First-principles data

transition state in the aqueous cleavage of the Ga-O bond of Ga(OH)F(H2O)-OGa(OH)2(H2O) (a cluster model of Ga2O3) by water, 3 further explicit waters, in pure water, hydrolysis; at this point: Ga-O breaks
functional: ωB97M-V/SMD//B3LYP-D4
Ga-O Wiberg bond order (bond to the leaving group): 0.10
net atomic charge of the gallium centre from intrinsic atomic orbitals: 1.40 e
charge of the departing O atom in the intrinsic atomic orbital basis: -0.89 e

intermediate in the aqueous cleavage of the Ga-O bond of Ga(OH)2(H2O)-OSn(OH)3 (a cluster model of an oxide of In, Ga, Zn or Sn, such as IGZO or ITO) by HF with H3O⁺, 3 further explicit waters, etchant at 1 mol/L, its parts already together, a path on which the metal first binds the new group; at this point: with the bond whole and a new group other than water on the metal
functional: ωB97M-V/SMD//B3LYP-D4
Ga-O Wiberg bond order (bond to the leaving group): 0.48
net atomic charge of the gallium centre from intrinsic atomic orbitals: 1.45 e
charge of the departing O atom in the intrinsic atomic orbital basis: -0.82 e
WBI of the newly formed Ga–F bond: 0.59

third transition state for Ga–O bond cleavage in GaF2(H2O)-OGa(OH)2(H2O) (Ga2O3 cluster model) by H3PO4 in water, 3 further explicit waters, etchant at 1 mol/L, a path on which the metal first binds the new group; at this point: Ga-O breaks
functional: ωB97M-V/SMD//B3LYP-D4
Ga-O Wiberg bond order (bond to the leaving group): 0.08
net atomic charge of the gallium centre from intrinsic atomic orbitals: 1.40 e
charge of the departing O atom in the intrinsic atomic orbital basis: -0.85 e

second TS in the aqueous Ga-O bond-breaking reaction between HF and the Ga(OH)2(H2O)-OGa(OH)2(H2O) cluster model of Ga2O3, 3 further explicit waters, etchant at 1 mol/L, a path on which the metal first binds the new group; at this point: Ga-O breaks
functional: ωB97M-V/SMD//B3LYP-D4
Ga-O Wiberg bond order (bond to the leaving group): 0.12
net atomic charge of the gallium centre from intrinsic atomic orbitals: 1.41 e
charge of the departing O atom in the intrinsic atomic orbital basis: -0.88 e

Ga(OH)2(H2O)-OGa(OH)2(H2O) dissolved in water, before any attack on the bond shown by the dash, its lowest tautomer has a proton moved
functional: ωB97M-V/SMD//B3LYP-D4
Ga-O Wiberg bond order (bond to the leaving group): 0.45
net atomic charge of the gallium centre from intrinsic atomic orbitals: 1.41 e
charge of the departing O atom in the intrinsic atomic orbital basis: -0.82 e
HOMO energy: -10.924 eV
ε_LUMO (orbital may be diffuse): 0.273 eV

the intermediate in the aqueous cleavage of the Ga-O bond of Ga(OH)2(H2O)-OSn(OH)3 (a cluster model of an oxide of In, Ga, Zn or Sn, such as IGZO or ITO) by F⁻, 3 further explicit waters, etchant at 1 mol/L, a path on which the metal first binds the new group; at this point: with the bond whole and a new group other than water on the metal
functional: ωB97M-V/SMD//B3LYP-D4
Ga-O Wiberg bond order (bond to the leaving group): 0.47
net atomic charge of the gallium centre from intrinsic atomic orbitals: 1.34 e
charge of the departing O atom in the intrinsic atomic orbital basis: -0.84 e
WBI of the newly formed Ga–F bond: 0.45

second transition state in the aqueous cleavage of the Ga-O bond of Ga(OH)2(H2O)-OGa(OH)2(H2O) (a cluster model of Ga2O3) by H2O2 (keeping its O-O bond), 3 further explicit waters, etchant at 1 mol/L, a path on which the metal first binds the new group; at this point: 2 H transfers
functional: ωB97M-V/SMD//B3LYP-D4
Ga-O Wiberg bond order (bond to the leaving group): 0.52
net atomic charge of the gallium centre from intrinsic atomic orbitals: 1.39 e
charge of the departing O atom in the intrinsic atomic orbital basis: -0.83 e

first transition state for cleavage of the Ga–O bond in the Ga2O3 cluster model Ga(OH)F(H2O)-OGa(OH)2(H2O) by HF2⁻ in aqueous solution, 3 further explicit waters, etchant at 1 mol/L, a path on which the metal first binds the new group; at this point: Ga-F forms
functional: ωB97M-V/SMD//B3LYP-D4
Ga-O Wiberg bond order (bond to the leaving group): 0.50
net atomic charge of the gallium centre from intrinsic atomic orbitals: 1.42 e
charge of the departing O atom in the intrinsic atomic orbital basis: -0.84 e
WBI of the forming Ga–F bond: 0.15

intermediate for Ga-O bond breaking in aqueous H3PO4 etching of Ga2O3 (cluster model Ga(OH)F(H2O)-OGa(OH)2(H2O)), 3 further explicit waters, etchant at 1 mol/L, a path on which the metal first binds the new group; at this point: with the bond whole and a new group other than water on the metal
functional: ωB97M-V/SMD//B3LYP-D4
Ga-O Wiberg bond order (bond to the leaving group): 0.44
net atomic charge of the gallium centre from intrinsic atomic orbitals: 1.42 e
charge of the departing O atom in the intrinsic atomic orbital basis: -0.81 e

first transition state in Ga2O3 etching by aqueous HF with H3O⁺, modeled as Ga-O bond breaking in the Ga(OH)2(H2O)-OGa(OH)2(H2O) cluster, 3 further explicit waters, etchant at 1 mol/L, its parts already together, a path on which the metal first binds the new group; at this point: Ga-F forms
functional: ωB97M-V/SMD//B3LYP-D4
Ga-O Wiberg bond order (bond to the leaving group): 0.49
net atomic charge of the gallium centre from intrinsic atomic orbitals: 1.41 e
charge of the departing O atom in the intrinsic atomic orbital basis: -0.81 e
WBI of the forming Ga–F bond: 0.09

first intermediate in the aqueous cleavage of the Ga-O bond of Ga(OH)2(H2O)-OGa(OH)2(H2O) (a cluster model of Ga2O3) by HO2⁻ (keeping its O-O bond), 3 further explicit waters, etchant at 1 mol/L, a path on which the metal first binds the new group; at this point: with the bond whole and a new group other than water on the metal
functional: ωB97M-V/SMD//B3LYP-D4
Ga-O Wiberg bond order (bond to the leaving group): 0.73
net atomic charge of the gallium centre from intrinsic atomic orbitals: 1.34 e
charge of the departing O atom in the intrinsic atomic orbital basis: -0.99 e

second transition state in the aqueous cleavage of the Ga-O bond of [Ga(OH)3-OSi(OH)3]⁻ (a cluster model of a silicate of Ga) by HCl, 3 further explicit waters, etchant at 1 mol/L, its parts already together, a path on which the metal first binds the new group; at this point: Ga-O breaks and H transfer
functional: ωB97M-V/SMD//B3LYP-D4
Ga-O Wiberg bond order (bond to the leaving group): 0.38
net atomic charge of the gallium centre from intrinsic atomic orbitals: 1.20 e
charge of the departing O atom in the intrinsic atomic orbital basis: -0.95 e